Calculations on layered hexagonal phase of Al0.75Sc0.25N containing zinc at 2.08% and silicon at 2.08% of the cation sites, constrained to stay flat (unstressed, disorder represented by a single Al34Sc12SiZnN48 quasirandom cell) with r2SCAN+rVV10 yield an effective coordination number (ECN) of Al of 4.6, an average bond length l_av of Al of 1.968 angstrom, an effective coordination number (ECN) of Sc of 4.9, an average bond length l_av of Sc of 2.103 angstrom, an effective coordination number (ECN) of Zn of 4.3 and an average bond length l_av of Zn of 2.052 angstrom.